Computed values

Compound	Symmetry	Functional	Largest sphere-integrated spin magnetic moment [μB]
monoclinic Ti4Fe2In5 intermetallic	P2/m, monoclinic	r2SCAN	1.79
triclinic lithium iron iridium oxide Li3FeIrO5	P-1, triclinic	r2SCAN+U	3.90